DFT results

Within HSE, the Pt_Zr defect in m-ZrO2 (net spin 1 μB at charge -1 and 0 μB at charge -2, in a metastable form at charge -1) (remark: one charge is never the lowest (negative U)) is found to have a mass-weighted atomic displacement between the relaxed -1 and -2 charge states of 2.94 amu^½ Å and a maximum atomic displacement between charge states -1 and -2 of 0.17 Å.

Within r²SCAN, α-Ga2O3:W (R-3c) with W_Ga on 6.25% of Ga sites, 2.6×10²¹ cm⁻³ (periodic array of neutral dopants, at the undoped r2SCAN lattice, no spin-orbit coupling) (remark: not checked against measurements) is found to have a zone-folding-corrected conduction-band group velocity relative to the undoped band's, at the Fermi level that one electron per dopant would give of 0.97, a spectral weight retained by the unfolded CB at the energy that one electron per dopant would fill it to of 92 %, a projection of the conduction band onto W atoms at the Fermi energy for one electron per dopant atom of 3.4 % and a wavefunction weight of the undoped conduction band on the replaced atom, at the nominal Fermi level for one electron per impurity atom of 3.2 %.

Within HSE, substitutional N on an O site near the amorphous HfO2/amorphous In2O3 interface (0.6 Å into the amorphous In2O3 from interface 1) (remark: one site in one model; one charge is only metastable; the glass itself may hold the carrier; includes a wider rearrangement of the stack; an unsure charge correction; this method missed its lab check) is found to have an E(+5/+4) − EV, with EV of amorphous In2O3 of 2.48 eV and an E(+5/+2) − EV, with EV of amorphous In2O3 of 2.25 eV.

A C atom (in CH3O; bonded to 3 H and O) of the adsorbed product of the step OH* + MeOH → OMe* + H2O on hydroxylated cubic bixbyite In2O3(111) (3.4 bridging OH/nm²) (coverage 0.56 per nm²) was studied in HSE06 ΔSCF on r²SCAN+rVV10 geometries (remark: not checked against measurements; the product may have lower forms), where its C 1s BE shift referenced to C with 3 H and one O as bonded neighbours in methanol vapour equals -2.05 eV.

Within r²SCAN+rVV10, the reaction TiCl4 → TiCl3* + Cl* (dissociative adsorption) on unpassivated a-InGaZnO4 surface (1.16 nm² cell) (remark: one patch of a glass that a learned potential made) is found to have a length of the new titanium–oxygen bond in the reaction product of 1.82 Å and a length of the new chlorine–gallium bond in the reaction product of 2.37 Å.

The reaction Zr(CH3COO)2* + F* + CH3COOH(g) → Zr(CH3COO)3* + HF(g) at the added Zr atom (originally bonded to 6 F) on β-ZrF4(100) slab with one ZrF4 unit added (1.54 nm² cell) was studied in ωB97M-V//r²SCAN+rVV10 (remark: not checked against measurements; crowded by its periodic images), where its reaction energy ΔE for taking up the ligand equals -0.55 eV.

An O atom (bonded to 2 In and 1 Ga; to 3 In and 1 Ga without the defect; 3.21 Å from the defect) at an O vacancy holding two H (charge +2; as one H on metal and a hydroxyl; the missing O was bonded to 2 Ga and 1 Zn; nearest metals Ga at 1.8 Å, Zn at 1.9 Å, Ga at 2.8 Å, Ga at 3.2 Å and In at 3.5 Å) in amorphous oxide with a metal composition of In:Ga:Zn = 10:1:1 was studied in r²SCAN (remark: such values missed their lab check; a learned potential made the glass), where its C_Q (e²qQ/h) of ¹⁷O equals 4.49 MHz and its η (EFG) equals 0.43.

The Zn_Ge defect in rutile GeO2 in P42/mnm, #136 (charge 0, spin 1, about Cs symmetry, nucleus: O with 2 Ge at 1.82 to 1.87 Å and 1 Zn at 1.94 Å, 2.52 Å from the atom with the most spin) was studied in r²SCAN on HSE06 geometries, where its e²qQ/h for ¹⁷O equals 7.82 MHz and its atomic spin population (Voronoi partitioning) equals 0.158 electrons.

Within DD-PBE0 on HSE06 geometries, the N_O–Ti_Hf complex in monoclinic HfO2 in P21/c, #14 (charge +2, spin 1/2, on the O site with 3 Hf at a mean 2.08 Å, about C1 symmetry, nucleus: N with 1 O at 1.37 Å, 1 Ti at 2.01 Å and 1 Hf at 2.34 Å, part of the defect and with the most spin) is found to have an isotropic ¹⁴N hfcc of 32.4 MHz, a ¹⁴N dipolar HFCC A_dip (A∥ = A_iso + 2A_dip) of 40.3 MHz, a CQ(¹⁴N) of -5.78 MHz and an atomic spin population (Voronoi partitioning) of 0.785 electrons.

the reactant complex of the gas-phase abstraction Rh(EtCp)(chd) + OH → Rh(cyclo[CH2CHCHCHCHCH])(EtCp) + H2O (doublet; chd: 1,3-cyclohexadiene) was studied in ωB97X-D3(BJ), where its relative entropy at 298 K and 1 bar (vs. separated reactants) equals -128.6 J/(mol K), its additional inter-reactant Rh–O bond distance equals 1.94 Å, its Mayer bond order for the additional inter-reactant Rh-O bond equals 0.84, its Hirshfeld partial charge summed over the first reactant's atoms equals 0.27 e and its summed atomic spin populations Σρ_spin of the reactant 1 fragment equals 0.86.

the cleavage of the W–O bond by H2SO4 in water for the WO2(OH)-OWO2OH cluster model of WO3 (3 further explicit waters, etchant at 1 mol/L, its parts already together, a path on which the metal first binds the new group) was studied in LC-ωPBE-D3(BJ)/SMD//B3LYP-D4 (remark: this method missed its lab check; the change with temperature is unreliable; the metal has fewer neighbors than in many solids, so may react far more easily than its film; the metal may hold too few waters; ωB97M-V's barriers on metals are below measured ones; forms with a further bridge, which can be much lower, were left out), where its log10(k_Eyring/s⁻¹) per bond at 80 °C with 1 mol/L pre-associated etchant equals 7.2 and its log10(k_Eyring/s⁻¹) per bond at 160 °C with 1 mol/L pre-associated etchant equals 8.3.

the reaction Ni(dmap)2* → Ni(CH3N(CH3)CH2C(CH3)O)(dmap)* + H* on Al-terminated Ni2Al3(10-11) (dmap: 1-dimethylamino-2-propoxide) was studied in harmonic transition-state theory on rev-vdW-DF2 (remark: this method missed its lab check on barriers), where its decadic logarithm of the forward rate coefficient in s⁻¹ at 200 °C equals 0.5, its decadic logarithm of the forward rate coefficient in s⁻¹ at 300 °C equals 2.9, its decadic logarithm of the forward rate coefficient in s⁻¹ at 400 °C equals 4.5 and its log10 of the reactive sticking coefficient at 300 °C equals 0.0.

Mn at the coincidence interface of Rh(111) with two sheets of graphene (one solute atom per 0.81 nm², matched at 13:16 surface cells, rotated by 13.9°, graphene strained by -1.6% and -1.6%) was studied in RPBE+D4 (remark: not checked against measurements; an idealized interface, with no sites tried inside the graphene; its dispersion energy is unsure; its electronic state is unsure), where its E_seg,min (from a bulk Rh substitutional site, negative if bound) equals -0.25 eV.

Within HSE, the Be_C–V_C complex in cubic diamond (C) (charge -1, spin 1/2, about Cs symmetry, nucleus: C with 4 C at 1.53 to 1.54 Å, 2.43 Å from the atom with the most spin, mean of 2 alike) is found to have an isotropic ¹³C hyperfine coupling constant of 26.8 MHz, a dipolar part of the ¹³C hyperfine interaction, (A∥ − A_iso)/2 of 4.20 MHz, an atomic spin population (Voronoi partitioning) of 0.032 electrons, a spin-up minus spin-down s occupation in the atom's PAW sphere of 0.004 electrons and a site-projected net spin of p character (PAW sphere) of 0.020 electrons.

Within PBE0-D3(BJ)//ωB97X-D3(BJ), the gas-phase ligand-exchange reaction Pt(CH3)2(CO)2 + SiCl(CH3)3 → Pt(CH3)Cl(CO)2 + Si(CH3)4 (remark: not checked against measurements) is found to have an enthalpic barrier at 298 K from infinitely separated reactants along the singlet reaction path of 196.4 kJ/mol.

An O atom (bonded to 3 Ga; 2.66 Å from the defect) at interstitial H (charge -1; as a hydroxyl; nearest metals Ga at 2.4 Å, Ga at 2.6 Å, Ga at 2.7 Å, Zn at 3.0 Å and Ga at 3.2 Å) in a-GaZnO (Ga:Zn = 5:1) was studied in HSE06 on r²SCAN geometries (remark: such values missed their lab check; a learned potential made the glass; metals trap two of the electrons), where its C_Q (e²qQ/h) of ¹⁷O equals 5.23 MHz.